Relaxed structures from a DFT study of these cases:
- MoCl5 adsorbed on a full inhibitor layer of butylphosphonic acid (bound by BuPO3H2 → PC4H10O3* + ½ H2; 5.4 per nm²) on bare Co(0001)
- the reaction MoCl5 → MoCl4* + Cl* at a full inhibitor layer of butylphosphonic acid (bound by BuPO3H2 → PC4H10O3* + ½ H2; 5.4 per nm²) on bare Co(0001)
- the reaction [C4H9O3P]H* + MoCl5 → [C4H9O3P]MoCl4* + HCl at a full inhibitor layer of butylphosphonic acid (bound by BuPO3H2 → PC4H10O3* + ½ H2; 5.4 per nm²) on bare Co(0001)
- MoCl5 adsorbed on a full inhibitor layer of butylphosphonic acid (bound by BuPO3H2 → PC4H10O3* + ½ H2; 5.4 per nm²), less one molecule per cell, on bare Co(0001)
- the reaction [C4H9O3P]H* + MoCl5 → [C4H9O3P]MoCl4* + HCl at a full inhibitor layer of butylphosphonic acid (bound by BuPO3H2 → PC4H10O3* + ½ H2; 5.4 per nm²), less one molecule per cell, on bare Co(0001)
- the reaction MoCl5 → MoCl5* (between the inhibitors) at a full inhibitor layer of butylphosphonic acid (bound by BuPO3H2 → PC4H10O3* + ½ H2; 5.4 per nm²), less one molecule per cell, on bare Co(0001)

They can include metastable forms and reference structures, such as a clean host or a free molecule. Learned potentials proposed many of the starting structures, and made any amorphous part.

A slab (C28Cl5Co112H70MoO21P7, net moment 200.1 μB), relaxed in r2SCAN+rVV10 with the first 56 atoms held:
244
Lattice="13.0347 0 0 -6.5174 11.2884 0 0 0 30" pbc="T T F"
Co 3.724 0.537 6
Co 10.242 0.537 6
Co -0.466 1.344 6
Co 6.052 1.344 6
Co 1.862 2.15 6
Co 8.38 2.15 6
Co 4.19 2.957 6
Co 10.707 2.957 6
Co 0 3.763 6
Co 6.517 3.763 6
Co 2.328 4.569 6
Co 8.845 4.569 6
Co -1.862 5.375 6
Co 4.655 5.375 6
Co 0.465 6.182 6
Co 6.983 6.182 6
Co -3.724 6.988 6
Co 2.793 6.988 6
Co -1.397 7.794 6
Co 5.121 7.794 6
Co 0.931 8.601 6
Co 7.448 8.601 6
Co -3.259 9.407 6
Co 3.259 9.407 6
Co -0.931 10.213 6
Co 5.586 10.213 6
Co -5.121 11.02 6
Co 1.397 11.02 6
Co 5.121 0.269 8.001
Co 11.638 0.269 8.001
Co 0.931 1.075 8.001
Co 7.448 1.075 8.001
Co 3.259 1.881 8.001
Co 9.776 1.881 8.001
Co -0.931 2.688 8.001
Co 5.586 2.688 8.001
Co 1.397 3.494 8.001
Co 7.914 3.494 8.001
Co 3.724 4.3 8.001
Co 10.242 4.3 8.001
Co -0.465 5.107 8.001
Co 6.052 5.107 8.001
Co 1.862 5.913 8.001
Co 8.38 5.913 8.001
Co -2.328 6.719 8.001
Co 4.19 6.719 8.001
Co 0 7.526 8.001
Co 6.517 7.526 8.001
Co -4.19 8.332 8.001
Co 2.328 8.332 8.001
Co -1.862 9.138 8.001
Co 4.655 9.138 8.001
Co 0.466 9.945 8.001
Co 6.983 9.945 8.001
Co -3.724 10.751 8.001
Co 2.793 10.751 8.001
Co 10.27 0.53 10.031
Co -0.476 1.364 10.036
Co 1.865 2.184 10.028
Co 6.552 3.765 10.049
Co 4.645 5.354 10.049
Co 7.003 6.201 10.037
Co -3.702 6.994 10.006
Co 2.813 6.997 10.021
Co -1.39 7.808 10.029
Co 3.274 9.414 10.028
Co -0.908 10.216 10.028
Co 3.727 0.544 10.053
Co 6.077 1.368 10.053
Co 8.371 2.156 10.097
Co 4.208 2.973 10.07
Co 10.721 2.983 10.061
Co 0.015 3.782 10.133
Co 2.338 4.567 10.084
Co 8.862 4.554 10.079
Co -1.849 5.375 10.132
Co 0.453 6.166 10.066
Co 5.147 7.807 10.06
Co 0.944 8.624 10.054
Co 7.454 8.617 10.062
Co -3.243 9.455 10.067
Co 5.615 10.204 10.085
Co -5.094 11.021 10.09
Co 1.393 11.033 10.109
Co 5.158 0.291 11.9
Co 0.922 1.103 11.877
Co 3.215 1.901 11.946
Co 9.819 1.862 11.895
Co 6.076 5.096 11.914
Co 8.424 5.927 11.921
Co 1.894 5.961 11.938
Co 4.248 6.707 11.941
Co 0.038 7.54 11.948
Co -4.19 8.363 11.941
Co 11.689 0.226 11.996
Co -0.936 2.655 12.036
Co 5.574 2.684 12.006
Co -2.323 6.785 11.968
Co 6.537 7.52 12.046
Co 2.329 8.314 11.965
Co 4.586 9.11 11.984
Co -1.881 9.157 11.971
Co 0.401 9.941 12.027
Co 2.819 10.758 11.973
Co 1.401 3.52 12.085
Co 7.913 3.48 12.093
Co 3.709 4.293 12.095
Co 10.263 4.299 12.118
Co 7.071 9.954 12.122
Co 7.523 1.073 12.172
Co -0.489 5.135 12.19
Co -3.733 10.781 12.208
O 5.473 6.263 13.515
O 1.399 7.292 13.564
O 8.709 0.242 13.719
O 3.153 0.925 13.737
O 5.577 1.55 13.717
O 6.129 10.788 13.709
O -0.841 2.256 14.016
O 1.375 3.408 14.046
Cl -2.173 8.107 14.024
O 4.337 9.076 14.008
O 10.279 4.244 14.061
O 3.81 4.554 14.147
O -0.354 5.635 14.124
Cl 8.24 6.182 14.086
O 0.271 10.009 14.083
O 7.976 3.174 14.163
Mo -4.568 8.498 14.506
P 4.417 1.055 14.629
H 6.789 3.91 14.699
P 4.991 5.358 14.69
P 0.74 6.487 14.735
H 3.18 9.266 14.727
P 5.546 9.742 14.701
H -0.936 10.507 14.694
H 10.902 2.023 14.753
P 1.479 10.656 14.778
P 0.328 2.715 14.898
P 9.312 3.427 14.9
H 2.401 5.058 14.873
O 6.529 8.62 15.023
H 1.433 0.816 15.1
O 10.012 2.063 15.244
O -1.663 10.989 15.23
O 6.104 4.437 15.251
O 1.865 5.672 15.45
O 2.397 9.554 15.351
O 0.973 1.496 15.632
H 3.372 2.854 15.722
H -0.325 8.382 15.686
H 3.83 7.078 15.808
H 10.813 0.011 15.938
Cl -4.341 10.353 15.854
H 6.917 1.135 15.955
C 4.107 2.114 16.045
H -0.973 4.323 16.038
C 4.621 6.384 16.098
C 0.218 7.533 16.091
C 7.609 0.337 16.227
H 5.042 2.662 16.203
C 5.109 10.614 16.191
H 8.413 5.092 16.295
H 5.531 6.97 16.259
C -0.219 3.604 16.358
H 5.988 11.228 16.405
H 8.563 0.819 16.455
C 9.019 4.21 16.481
H 1.151 7.92 16.507
H 0.653 4.181 16.676
H -1.508 6.405 16.743
Cl -4.162 7.478 16.749
H 9.997 4.594 16.79
H 3.442 4.897 17.131
H 2.711 0.947 17.222
C -0.602 6.839 17.178
H 3.915 9.111 17.192
H -0.348 10.346 17.207
C 3.678 1.426 17.347
H 11.427 2.193 17.25
H 7.42 3.011 17.298
C 4.245 5.601 17.355
C 4.759 9.768 17.411
C 0.612 10.815 17.432
C -0.702 2.74 17.529
H 4.382 0.631 17.605
C 8.387 3.415 17.616
H -0.021 6.024 17.616
H 1.325 10.008 17.629
H 5.106 5.008 17.679
H 5.613 9.136 17.674
H 0.056 1.991 17.771
H -1.622 8.605 17.844
H 9.016 2.561 17.888
H 2.961 7.133 18.131
H 2.822 3.184 18.215
H 10.133 0.076 18.277
C -0.993 7.819 18.277
H -4.647 8.797 18.268
H 6.339 1.237 18.467
C 3.555 2.419 18.493
H -1.697 4.376 18.519
H 7.576 5.184 18.523
C 3.801 6.521 18.484
H 4.503 2.95 18.64
C 4.408 10.67 18.589
C 6.994 0.386 18.682
H 4.611 7.218 18.718
H -0.088 8.308 18.652
H 11.796 0 18.829
C -0.977 3.589 18.765
C 8.177 4.32 18.83
H 7.97 0.815 18.932
H -0.055 4.108 19.054
H 9.146 4.73 19.137
H -2.651 6.687 19.083
Cl -4.961 9.494 19.347
C -1.732 7.162 19.432
H 2.53 5.122 19.555
H 3.084 9.29 19.614
H 2.156 1.254 19.664
H 10.619 2.251 19.685
C 3.39 5.771 19.743
H -1.047 10.481 19.666
C 3.119 1.755 19.79
H 6.534 3.238 19.754
C 3.964 9.906 19.826
C -1.492 2.775 19.943
H -1.115 6.4 19.915
C -0.063 10.906 19.879
C 7.522 3.626 20.015
H 3.836 0.995 20.106
H 4.204 5.14 20.109
H -2.014 7.898 20.187
H 4.757 9.244 20.18
H 0.602 10.082 20.151
H -0.763 2.022 20.251
H 8.123 2.783 20.366
H 3.118 6.462 20.542
H 3.022 2.485 20.596
H 3.706 10.586 20.641
H 6.358 0.267 20.751
H -1.701 3.413 20.804
H 7.398 4.316 20.851

A slab (C28Cl4Co112H69MoO21P7, net moment 200 μB), relaxed in r2SCAN+rVV10 with the first 56 atoms held:
242
Lattice="13.0347 0 0 -6.5174 11.2884 0 0 0 30" pbc="T T F"
Co 3.724 0.537 6
Co 10.242 0.537 6
Co -0.466 1.344 6
Co 6.052 1.344 6
Co 1.862 2.15 6
Co 8.38 2.15 6
Co 4.19 2.957 6
Co 10.707 2.957 6
Co 0 3.763 6
Co 6.517 3.763 6
Co 2.328 4.569 6
Co 8.845 4.569 6
Co -1.862 5.375 6
Co 4.655 5.375 6
Co 0.465 6.182 6
Co 6.983 6.182 6
Co -3.724 6.988 6
Co 2.793 6.988 6
Co -1.397 7.794 6
Co 5.121 7.794 6
Co 0.931 8.601 6
Co 7.448 8.601 6
Co -3.259 9.407 6
Co 3.259 9.407 6
Co -0.931 10.213 6
Co 5.586 10.213 6
Co -5.121 11.02 6
Co 1.397 11.02 6
Co 5.121 0.269 8.001
Co 11.638 0.269 8.001
Co 0.931 1.075 8.001
Co 7.448 1.075 8.001
Co 3.259 1.881 8.001
Co 9.776 1.881 8.001
Co -0.931 2.688 8.001
Co 5.586 2.688 8.001
Co 1.397 3.494 8.001
Co 7.914 3.494 8.001
Co 3.724 4.3 8.001
Co 10.242 4.3 8.001
Co -0.465 5.107 8.001
Co 6.052 5.107 8.001
Co 1.862 5.913 8.001
Co 8.38 5.913 8.001
Co -2.328 6.719 8.001
Co 4.19 6.719 8.001
Co 0 7.526 8.001
Co 6.517 7.526 8.001
Co -4.19 8.332 8.001
Co 2.328 8.332 8.001
Co -1.862 9.138 8.001
Co 4.655 9.138 8.001
Co 0.466 9.945 8.001
Co 6.983 9.945 8.001
Co -3.724 10.751 8.001
Co 2.793 10.751 8.001
Co 10.271 0.53 10.03
Co -0.476 1.365 10.038
Co 1.865 2.185 10.029
Co 4.644 5.354 10.05
Co 7.003 6.201 10.035
Co -3.702 6.996 10.007
Co 2.813 6.998 10.021
Co -1.39 7.81 10.031
Co 3.275 9.414 10.028
Co -0.909 10.218 10.028
Co 3.727 0.544 10.054
Co 6.077 1.369 10.052
Co 8.371 2.157 10.095
Co 4.209 2.973 10.07
Co 10.723 2.983 10.061
Co 0.015 3.782 10.135
Co 6.551 3.766 10.051
Co 2.338 4.567 10.085
Co 8.863 4.554 10.076
Co -1.849 5.377 10.129
Co 0.453 6.167 10.067
Co 5.147 7.808 10.059
Co 0.944 8.624 10.054
Co 7.456 8.617 10.062
Co -3.244 9.454 10.072
Co 5.615 10.205 10.085
Co -5.094 11.022 10.091
Co 1.394 11.032 10.107
Co 5.159 0.292 11.901
Co 0.922 1.105 11.879
Co 3.214 1.899 11.947
Co 9.821 1.863 11.894
Co 6.075 5.098 11.914
Co 8.424 5.928 11.917
Co 1.895 5.963 11.938
Co 4.247 6.708 11.94
Co 0.04 7.543 11.949
Co 11.691 0.225 11.996
Co -0.934 2.657 12.04
Co 5.573 2.684 12.008
Co -2.323 6.786 11.969
Co 6.537 7.521 12.038
Co 2.33 8.317 11.963
Co -4.191 8.363 11.951
Co 4.588 9.111 11.985
Co -1.881 9.16 11.974
Co 0.401 9.942 12.027
Co 2.821 10.759 11.973
Co 1.401 3.522 12.088
Co 7.913 3.481 12.092
Co 3.709 4.293 12.095
Co 10.264 4.3 12.113
Co 7.071 9.955 12.116
Co 7.527 1.076 12.158
Co -0.485 5.138 12.18
Co -3.733 10.782 12.21
O 5.472 6.272 13.515
O 1.404 7.297 13.566
O 8.704 0.25 13.715
O 3.14 0.919 13.743
O 5.568 1.543 13.715
O 6.148 10.787 13.711
O -0.835 2.247 14.024
Cl -2.168 8.113 14.025
O 4.345 9.086 14.011
O 1.375 3.41 14.052
O 10.281 4.249 14.056
O -0.352 5.639 14.12
Cl 8.24 6.197 14.076
O 0.266 10.016 14.088
O 7.973 3.189 14.165
O 3.815 4.557 14.15
P 4.408 1.054 14.628
Mo -4.547 8.496 14.588
H 6.795 3.93 14.707
P 4.992 5.369 14.69
P 0.742 6.49 14.731
H 3.187 9.283 14.725
P 5.558 9.748 14.703
H -0.947 10.508 14.705
H 10.902 2.028 14.75
P 1.476 10.665 14.775
P 0.328 2.722 14.906
P 9.313 3.436 14.895
H 2.402 5.06 14.872
O 6.529 8.623 15.042
H 1.426 0.812 15.161
O 10.008 2.068 15.236
O -1.676 10.99 15.239
O 6.109 4.458 15.259
O 2.401 9.569 15.349
O 1.865 5.674 15.449
O 0.977 1.522 15.666
H 3.345 2.844 15.717
H -0.328 8.382 15.684
H 3.818 7.089 15.792
H 10.799 0.013 15.92
Cl -4.367 10.372 15.932
H 6.91 1.143 15.953
C 4.107 2.13 16.035
H -0.978 4.347 16.021
C 4.61 6.4 16.092
C 0.225 7.539 16.087
C 7.609 0.35 16.224
H 5.029 2.703 16.163
C 5.108 10.635 16.181
H 8.464 5.128 16.29
H 5.515 6.99 16.258
H 8.561 0.839 16.443
C -0.232 3.626 16.354
H 5.974 11.269 16.387
C 9.031 4.22 16.476
H 1.159 7.936 16.49
H 0.64 4.199 16.677
H 10.02 4.565 16.798
H -1.489 6.41 16.766
Cl -4.13 7.485 16.759
H 3.449 4.89 17.116
H 2.789 0.908 17.237
H 11.389 2.239 17.244
C -0.578 6.847 17.187
H 3.946 9.114 17.188
H -0.346 10.374 17.223
H 7.384 3.069 17.268
C 4.225 5.621 17.348
C 3.723 1.448 17.352
C 4.769 9.797 17.409
C 0.623 10.83 17.433
C -0.733 2.772 17.525
H 4.475 0.702 17.622
C 8.36 3.441 17.599
H 0.011 6.036 17.621
H 1.328 10.012 17.614
H 5.096 5.059 17.701
H 5.637 9.186 17.683
H 0.013 2.012 17.771
H 8.957 2.567 17.876
H -1.591 8.614 17.854
H 2.879 7.126 18.069
H 10.096 0.09 18.23
H 2.749 3.154 18.199
C -0.959 7.831 18.286
H 6.401 1.262 18.492
C 3.538 2.447 18.483
H -1.697 4.43 18.511
H 7.601 5.233 18.503
C 3.724 6.54 18.454
H 4.445 3.045 18.62
C 4.374 10.702 18.57
C 7.039 0.395 18.692
H 4.508 7.261 18.702
H -0.05 8.319 18.654
H 11.74 0.055 18.827
C -0.998 3.626 18.76
C 8.165 4.347 18.815
H 8.026 0.8 18.934
H -0.067 4.124 19.057
H 9.143 4.72 19.138
H -2.618 6.713 19.104
C -1.692 7.178 19.448
H 2.459 5.121 19.502
H 3.037 9.318 19.569
H 2.249 1.173 19.669
H 10.562 2.317 19.665
H 6.47 3.32 19.707
C 3.294 5.795 19.709
H -1.013 10.51 19.681
C 3.158 1.769 19.791
C 3.902 9.944 19.802
C -1.542 2.824 19.934
H -1.077 6.41 19.925
C -0.02 10.917 19.889
C 7.468 3.669 19.986
H 3.949 1.095 20.128
H 4.113 5.191 20.109
H 0.63 10.078 20.149
H -1.956 7.916 20.209
H 4.687 9.29 20.189
H -0.83 2.058 20.252
H 8.031 2.802 20.339
H 2.977 6.488 20.491
H 2.98 2.499 20.582
H 3.614 10.629 20.603
H 6.421 0.274 20.767
H -1.748 3.466 20.792
H 7.355 4.357 20.826
